Calculated properties

r2SCAN+rVV10 predicts that AlGaNiPt2Ti (Amm2, No. 38) has an electronic density of states near the Fermi level (within about 0.4 eV) of 0.653 states/eV per atom. vdW-DF predicts that Hf3S6Se2W (C2/m, No. 12) has an electronic density of states near the Fermi level (within about 0.4 eV) of 0.352 states/eV per atom. PBEsol gives ScHf2Fe9 (R-3m) (+4.5% biaxial strain in the (0001) plane) an electronic density of states near the Fermi level (within about 0.4 eV) of 0.993 states/eV per atom, a near-EF spin polarization of -5.30 %, a maximum spin magnetic moment on a single atom of 2.087 μ_B and an average in-plane normal stress (+ tensile, − compressive) of 10.50 GPa. PBEsol predicts that intermetallic Pd2Zn (Pnma, No. 62) (remark: doubtful: the average over energy may be far from the value at the Fermi level itself, and can even change the other way) has an electronic density of states near the Fermi level (within about 0.4 eV) of 0.383 states/eV per atom. PBEsol predicts that hafnium zirconium tungsten nitride (Hf3Zr2WN6) (P3m1, No. 156) has an electronic density of states near the Fermi level (within about 0.4 eV) of 0.363 states/eV per atom, a Hill-averaged shear modulus GH of 144.6 GPa, a Hill-averaged Young's modulus of 371.1 GPa, an elastic modulus C11 of 513.0 GPa, an elastic modulus C12 of 171.7 GPa and an elastic modulus C13 of 168.0 GPa. MS-PBEl predicts that intermetallic Ca2Ag2Ni7Au (Pm, No. 6) has an electronic density of states near the Fermi level (within about 0.4 eV) of 0.981 states/eV per atom. PBEsol gives Mg2Nb3O8 (C2/m) (remark: doubtful: a missing or small moment may come from starting with too little spin, or none) an electronic density of states near the Fermi level (within about 0.4 eV) of 0.285 states/eV per atom. rev-vdW-DF2 predicts that hafnium zirconium molybdenum sulfide (HfZrMoS6) (P312, No. 149) (remark: doubtful: a missing or small moment may come from starting with too little spin, or none) has an electronic density of states near the Fermi level (within about 0.4 eV) of 0.613 states/eV per atom.